With r²SCAN, we obtain for Fe3VSc4O12 (space group P-1) an atomic volume of 10.3 Å³ per atom. With r²SCAN+rVV10, we obtain for W2TaTi(010) (space group Imm2) (4.5 Å thick film) a WF of 4.67 eV. Calculations on B substituting for N in Zr2ZnN (space group P63/mmc) (25% B) with LDA yield a DOS near EF (about ±0.4 eV) of 0.659 states/eV per atom. Calculations on an Au-for-Rh substitution in RhNbSi (space group Pnma) (1/8 substitution) with HSE yield a DOS near EF (about ±0.4 eV) of 0.289 states/eV per atom. With LDA, we obtain for K4Ca4AsP3 (space group I4mm) (remark: doubtful: it includes the strain energy of another functional's geometry) a mixing energy relative to KCaAs and KCaP in the P4/nmm structure of 0.677 meV atom⁻¹. Calculations on Sn3Co4Mn4Ti4Ge (space group P-43m) with HSE yield an atomic volume of 13.1 Å³ per atom. Calculations on L10 NiFe(110) (3.5 Å thick film) with PBEsol+SOC yield a WF of 4.74 eV. With r²SCAN+SOC, we obtain for Au2Ca2Ba(100) (space group I4/mmm) (9.6 Å thick film) (remark: doubtful: it includes the strain energy of another functional's geometry) a surface energy of 0.53 J/m².